Calculated properties

According to r2SCAN meta-GGA, a Ge vacancy near the interface of pseudomorphic Si0.75Ge0.25 on Si(001) (7.6 Å into the Si0.75Ge0.25 from interface 1, at a site bonded to 2 Ge + 2 Si) (remark: one site in one model; shallow levels aren't counted; a nearby site is lower; a lower state of another sort isn't counted) has a stable charge with the Fermi level at the VBM of Si0.75Ge0.25 of 0.00 e and a stable charge with the Fermi level at the CBM of Si0.75Ge0.25 of -2 e.